DFT results

6H-ZnS, started as P63mc (form 2); PET-MAD-S 1.6 (machine-learned potential); formation energy -1.02 eV atom⁻¹ [experiment: ZnS (phase not stated): formation enthalpy = -206 kJ/mol (298 K)]
Ir4SiGe [P-6m2]; DFT-PBE (remark: doubtful: it includes the strain energy of another functional's geometry); formation energy -0.08 eV atom⁻¹
Ti2Ni [Fm-3m]; optB86b-vdW; formation energy 0.05 eV atom⁻¹ [experiment: Ti2Ni (Fd-3m): formation enthalpy = -20 kcal/mol (298 K)]
Ti2NbZrSi4 [Pmmm]; DFT-PBE (remark: doubtful: it includes the strain energy of another functional's geometry); formation energy -0.47 eV atom⁻¹
ThOs2 [Fd-3m]; PET-OMat-S (machine-learned potential); formation energy -0.26 eV atom⁻¹
Cd2AsI [R3m]; DFT (LDA) (remark: doubtful: it includes the strain energy of another functional's geometry); formation energy -0.28 eV atom⁻¹
Ti2Mn2ZnO8 [Cmce]; PBE+U; formation energy -2.58 eV atom⁻¹
W2ReO9 [Cmmm]; DFT-PBEsol; formation energy -2.00 eV atom⁻¹
CsLuHf2O6 [Pmm2]; DFT-PBEsol; formation energy -3.28 eV atom⁻¹
AlScYN3 [Imm2]; PET-OMat-S (machine-learned potential); formation energy -1.47 eV atom⁻¹
GaInScN3 [P3m1]; PET-MAD-S 1.6 (machine-learned potential); formation energy -0.82 eV atom⁻¹
ZrAl2SrO6 [I-42m]; DFT-PBEsol; formation energy -3.10 eV atom⁻¹
wurtzite InSb, started as Cmc21; DFT-PBE; formation energy -0.11 eV atom⁻¹ [experiment: InSb (F-43m): formation enthalpy = -30.5 kJ/mol (298.15 K)]
NiFe3P [Pm-3m]; PET-OMat-S (machine-learned potential); formation energy 0.46 eV atom⁻¹
SnCuAg2 [Pmm2]; DFT-r2SCAN (remark: doubtful: it includes the strain energy of another functional's geometry); formation energy 0.08 eV atom⁻¹
FeDy2SbAs [Cmcm]; DFT-PBE; formation energy -0.83 eV atom⁻¹
ZrGeSi [C2/c]; DFT-PBEsol; formation energy -0.64 eV atom⁻¹
RuAg [R-3m]; DFT-PBE; formation energy 0.55 eV atom⁻¹
AuSb3 [P4/mmm]; DFT-PBE; formation energy 0.14 eV atom⁻¹
AuInTe2 [P3m1]; PET-MAD-S 1.6 (machine-learned potential); formation energy -0.27 eV atom⁻¹
TiSi3O8 [P3m1]; DFT-PBE (remark: doubtful: it includes the strain energy of another functional's geometry); formation energy -2.83 eV atom⁻¹
Pb3Zn3TeS2Se3 [P31m]; DFT-PBEsol (remark: doubtful: it includes the strain energy of another functional's geometry); formation energy -0.41 eV atom⁻¹
Ni3Pt4Fe7 [Pm]; RPBE (remark: doubtful: it includes the strain energy of another functional's geometry); formation energy -0.15 eV atom⁻¹
cubic perovskite AgMgF3 [Pm-3m]; DFT-r2SCAN (remark: doubtful: it includes the strain energy of another functional's geometry); formation energy -2.79 eV atom⁻¹
Ge2Au2Te5 [P-3m1], P-3m1 order with 14% unlike pairs; PET-OMat-S (machine-learned potential) (remark: doubtful: it includes the strain energy of another functional's geometry); formation energy -0.07 eV atom⁻¹
Fe2Mo2NbSc [Imm2]; DFT-PBEsol; formation energy -0.06 eV atom⁻¹
MoSSe [P6_3mc]; DFT (LDA); formation energy -0.91 eV atom⁻¹
Al2Fe2SrO7 [C2/c]; PBE+U; formation energy -2.70 eV atom⁻¹
Ru3NiGeSi3 [Pm]; DFT-PBEsol; formation energy -0.54 eV atom⁻¹
NiFeSi4 [R-3m]; r2SCAN+rVV10; formation energy -0.30 eV atom⁻¹
Al6CuNiTi2Co2 [Pmm2]; DFT-PBE (remark: doubtful: it includes the strain energy of another functional's geometry); formation energy -0.36 eV atom⁻¹
WHfN2 [P-6]; LAK; formation energy -1.06 eV atom⁻¹